First-principles data

crystal, symmetry, method, K0 [GPa]
O2 Se1 Sr2 Te1 Zn2, "P3m1, trigonal", DFT-r2SCAN, 56
Sc4GeTe4, C2/m, r2SCAN+rVV10, 51